- orthorhombic Mg2ZnHgSTe3 [Pmm2, no. 25]: HSE (remark: doubtful: it includes the strain energy of another functional's geometry) formation energy referenced to the Pmm2 phases of Mg2Hg2STe3 and Mg2Zn2STe3 -0.038 meV per atom